First-principles data

compound  symmetry  case  functional  remark  highest phonon wavenumber at q = 0 (without LO–TO splitting) [cm^-1]
trigonal CdHgZn$_4$S$_6$  P3m1, No. 156  -  Stillinger-Weber (force field)  without LO-TO splitting  458
cubic Ru$_2$AlSi  Fm$\bar{3}$m, No. 225  +1% strain applied along the [110] axis  HSE06  without LO-TO splitting  366
orthorhombic Cu$_5$Ga  Cmmm, No. 65  +2% equibiaxial strain in (001)  PET-OMat-S (machine-learned potential)  without LO-TO splitting  223
trigonal Na$_6$OTe$_2$  P$\bar{3}$m1, No. 164  -  r2SCAN  without LO-TO splitting  375
Fe2GaC  C2/m  -  HSE06  not the ground state; without LO-TO splitting  619
rhombohedral Pb$_3$CdS$_2$Se$_2$  R$\bar{3}$m, No. 166  -  MACE-MPA-0 (machine-learned potential)  without LO-TO splitting  239
trigonal B$_3$P$_2$Sb  P3m1, No. 156  +1% equibiaxial strain in (0001)  PBEsol  without LO-TO splitting  785
InAl3Sb4  P3m1  +3% biaxial strain in the (11-20) plane, other dimensions held  r2SCAN  without LO-TO splitting  302
orthorhombic La$_2$SSe$_2$  Immm, No. 71  -  r2SCAN  without LO-TO splitting  225
rhombohedral AgNa$_2$BiBr$_6$  R3, No. 146  lattice fixed to that of KNa$_2$BiBr$_6$  r2SCAN  without LO-TO splitting  146
monoclinic SrCu$_2$Sn$_2$  C2/m, No. 12  -  r2SCAN  without LO-TO splitting  206
hexagonal SrHSBr  P6$_3$mc, No. 186  -  PET-OMat-S (machine-learned potential)  without LO-TO splitting  2631
BaGeF6  R-3  -  HSEsol+SOC  without LO-TO splitting  637
orthorhombic CoPtCu  Imm2, No. 44  -  PET-OMat-S (machine-learned potential)  without LO-TO splitting  222
orthorhombic ScInAuAl  Pmmm, No. 47  -  HSE06  without LO-TO splitting  283
CaRhNiSi2  I-4m2  -1.2% uniaxial strain along [110]  HSE06  without LO-TO splitting  396
trigonal MgLaNi$_2$P$_2$  P$\bar{3}$m1, No. 164  -1.5% equibiaxial strain in (11$\bar{2}$0)  HSE06  without LO-TO splitting  342
monoclinic CaScCuTe$_3$  P2$_1$/m, No. 11  -  PBEsol  without LO-TO splitting  242
TaPd2  Immm  +3.6% biaxial strain in the (001) plane  r2SCAN  without LO-TO splitting  206
tetragonal Cs$_2$BaH$_4$  I4/mmm, No. 139  -  PBEsol  without LO-TO splitting  1034
CuAl2-type Ta$_2$Ni  I4/mcm, No. 140  +1.5% equibiaxial strain in (001)  r2SCAN  without LO-TO splitting  353
CsCl-type potassium hydride  -  -  r2SCAN+D4  without LO-TO splitting  449
LaOBr  P4/nmm  -  HSE06  doubtful: it relaxed to a cell whose proportions differ from the given one's by over 8%; without LO-TO splitting  489
cubic Cr$_6$AlGe  Pm$\bar{3}$, No. 200  lattice fixed to that of Mo$_6$AlGe  MACE-MPA-0 (machine-learned potential)  without LO-TO splitting  234